Computed values

1. tin disulfide (R-3m): r²SCAN+rVV10 and r²SCAN centre wavenumber of the strongest Raman band 317 cm^-1, Raman peak area percent (strongest line) 98, differential Raman cross section per unit volume of the strongest line 6200 ×10⁻⁹ per cm per sr, differential Raman cross section per unit volume summed over all lines 6400 ×10⁻⁹ per cm per sr, ⟨ε_∞⟩ 6.69 [lab value: SnS2 (P-3m1): electronic permittivity 7.6 (in the basal plane, infrared reflectivity)]
2. Mg5Si2O8F2 (P21/c): r2SCAN centre wavenumber of the strongest Raman band 845 cm^-1, Raman peak area percent (strongest line) 60, differential Raman cross section per unit volume of the strongest line 28 ×10⁻⁹ per cm per sr, differential Raman cross section per unit volume summed over all lines 47 ×10⁻⁹ per cm per sr, ⟨ε_∞⟩ 2.56
3. SnBe2GeAs4 (I-4): r2SCAN centre wavenumber of the strongest Raman band 197 cm^-1, Raman peak area percent (strongest line) 23, differential Raman cross section per unit volume of the strongest line 8300 ×10⁻⁹ per cm per sr, differential Raman cross section per unit volume summed over all lines 35000 ×10⁻⁹ per cm per sr, ⟨ε_∞⟩ 11.37
4. Ca2LaSbO6 (Pc): r2SCAN centre wavenumber of the strongest Raman band 683 cm^-1, Raman peak area percent (strongest line) 28, differential Raman cross section per unit volume of the strongest line 91 ×10⁻⁹ per cm per sr, differential Raman cross section per unit volume summed over all lines 330 ×10⁻⁹ per cm per sr, ⟨ε_∞⟩ 3.80